## ScInPbI6 [P312, no. 149]
HSE results
cell volume per atom: 45.4 Å³ per atom

## NaCuHgSnSe4 [I-4, no. 82], (110) in-plane biaxial strain of -1.2%
PBEsol+U results
remark: doubtful: the gap is so narrow that the bands may be crossed or inverted
calculated Eg (direct): 0.096 eV

## MgBe5S2Te4 [P3m1, no. 156], uniaxial [0001] strain of +3%, laterally clamped
r²SCAN results
softest optical mode frequency at q = 0 (negative if unstable): 34.98 cm-1

## Sr2Ta2O7 [C2/m]
LDA results
calculated Eg: 4.39 eV
expt.: Sr2Ta2O7 (Cmcm): band gap 4.6 eV (powder)

## Ba3Pd3Zn3Ga2Si [Cm]
HSE results
DOS near EF (about ±0.4 eV): 0.462 states/eV per atom

## HfIrCu [Cmcm, no. 63]
PET-OMAD-S (machine-learned potential) results
bulk modulus: 190 GPa

## La2PtTe [R-3m, no. 166]
HSE03 results
DOS near EF (about ±0.2 eV): 0.383 states/eV per atom
average electron speed at the Fermi level: 2.580 10⁵ m/s

## half-Heusler ScPtSn
r²SCAN results
DOS near EF (about ±0.2 eV): 0.833 states/eV per atom
average electron speed at the Fermi level: 3.859 10⁵ m/s
Hill shear modulus: 43.72 GPa
VRH-averaged elastic modulus E: 116.8 GPa
elastic stiffness c11: 180.4 GPa
elastic stiffness c12: 87.78 GPa

## Na2Mg2Si2O7 [P-31m]
MACE-MPA-0 (machine-learned potential) results
bulk modulus: 113 GPa

## ZnLaScCd [I-4m2, no. 119], constrained to the MgLaScCd lattice
HSE03 results
remark: without LO-TO splitting
maximum zone-center phonon frequency (no LO-TO splitting): 133 cm-1

## LiZrIn6 [P4/mmm, no. 123]
GGA-PBEsol results
remark: without LO-TO splitting
maximum zone-center phonon frequency (no LO-TO splitting): 212 cm-1

## Ag2ZnSiTe4 [I-4, no. 82]
B1WC results
calculated Eg: 1.59 eV

## Nb4N2SnS [P-6m2, no. 187]
TM results
DOS near EF (about ±0.2 eV): 0.715 states/eV per atom

## CdAlAsS [R3m]
PET-OMAD-S (machine-learned potential) results
formation energy per atom: -0.57 eV/atom

## Hf2CN4 [P-3m1, no. 164]
M11-L results
harmonic mean of the directional hole effective masses: 1.308 m0

## Sr3In2As4 [C2/m, no. 12]
r²SCAN results
remark: doubtful: it includes the strain energy of another functional's geometry
formation energy per atom: -1.01 eV/atom